DFT results

Compound, Case, Functional, Remark, Transition state energy E_TS (referenced to the free gas and pristine glass) [eV], Barrier height from the molecule's lowest-energy configuration adjacent to the bond [eV]
amorphous SiCN:H with a hydrogen content of 39 at.% (simulation cell Si36N22C28H54), "reaction Si-H + NH3 → Si-NH2 + H2 of one molecule with one Si-H bond, single representative site, d(Si–H) = 1.47 Å, attacked Si coordination: 1 H + 3 N, leaving H coordination: 1 Si", rev-vdW-DF2 on r2SCAN+rVV10 geometries, "barely checked against measurements; the glass is a bond-switching model; probably about 0.2 eV too low, to judge by coupled cluster on molecules", 1.71, 2.16